Within DFT-r2SCAN, NbTi2P [Cmcm] is found to have an elastic constant C11 of 283 GPa, an elastic constant C12 of 91.9 GPa, an elastic constant C13 of 128 GPa, an elastic constant C22 of 316 GPa, an elastic constant C23 of 115 GPa and an elastic constant C33 of 289 GPa.

Within DFT-r2SCAN, RuRhSrO6 [P312] is found to have a nearest-neighbour bond length d(Ru–O) of 1.92 Å, a nearest-neighbour bond length d(Rh–O) of 1.95 Å and a nearest-neighbour bond length d(Sr–O) of 2.54 Å.